Calculated properties

When the reaction Si-C + NH3 → Si-NH2 + H-C of one molecule with one Si-C bond in hydrogenated amorphous silicon carbonitride (SiCN:H) with 39% H (modelled as Si36N22C28H54) (at one 1.85 Å bond picked as typical, with the attacked Si bonded to 1 H, 1 N and 2 C, and the leaving C to 1 H and 3 Si at angles of 106°, 110° and 116° to the bond, with the molecule beside it, before it reacts) is calculated with r2SCAN+rVV10 (remark: the glass is a bond-switching model), the leaving-group distance d(Si–C_lg) at the attacked Si is 1.85 Å, the Si(attacked)–N(molecule) distance is 4.56 Å, the internuclear distance r from the transferred H to the N of the attacking molecule is 1.02 Å and the distance d(C–H) between the leaving and transferred atoms is 5.54 Å.